Crystal & Space group & Method & Result \\
\hline
Zr2PtN & Cmcm & DFT (r2SCAN) & minimum zirconium–nitrogen bond distance d$_{min}$ 2.24 Å; minimum zirconium–platinum bond distance d$_{min}$ 2.76 Å \\
La$_{4}$Ga$_{2}$O & I4/mmm & DFT (r2SCAN) & minimum lanthanum–oxygen bond distance d$_{min}$ 2.43 Å; minimum lanthanum–gallium bond distance d$_{min}$ 3.06 Å \\
RbAgFe$_{2}$Br$_{8}$ & P$\bar{3}$ & r²SCAN+U+rVV10 & minimum iron–bromine bond distance d$_{min}$ 2.35 Å; minimum silver–bromine bond distance d$_{min}$ 2.81 Å; minimum rubidium–bromine bond distance d$_{min}$ 3.82 Å \\
Ni2Rh & Immm & DFT (r2SCAN) & minimum nickel–rhodium bond distance d$_{min}$ 2.54 Å \\